DFT results

Crystal & Symmetry & Case & Method & Remark & Result & experiment \\
\hline
W3Mo & I4/mmm & (100) face, 8.9 Å thin film & r²SCAN & - & electronic density of states near the Fermi level (within about 0.2 eV) 0.702 states/eV per atom & - \\
HfTaCN & R-3m & (11-20) surface, 6.3 Å film & HISS & - & computed band-gap energy 0.00 eV & - \\
Sc2NbSi2 & P4/mbm & - & r²SCAN+SOC & - & electronic density of states near the Fermi level (within about 0.2 eV) 0.726 states/eV per atom & - \\
MgY2CoO6 & R-3 & (11-20) face, 8.1 Å thin film & GGA-PBEsol & - & magnetization M 0.23 μ_B/atom & - \\
Cd4HgZn3Se8 & Cm & neutral V_Cd (site 1 of 4), 32-atom supercell, elemental reference states & GGA-PBEsol & - & formation energy E_f 2.93 eV & - \\
HfSe3 & P21/m & Mg_Hf, x_Mg = 25% & r²SCAN-L & - & computed largest spacing between adjacent energy levels near the Fermi level 0.385 eV; computed ε(lowest unoccupied) − ε(highest occupied) 0.385 eV & undoped HfSe3 (ZrSe3 type, P21/m): optical gap 1.02 eV (diffuse reflectance spectroscopy) \\
Yb2MnSe4 & Fd-3m & neutral V_Mn, 28-atom supercell, elemental reference states & MACE-MPA-0 (machine-learned potential) & - & formation energy E_f 3.77 eV & - \\
BaSr2Fe2O6 & I4/mmm & (101) face, 7.6 Å thin film & GGA-PBEsol & not the ground state & workfunction 3.42 eV & - \\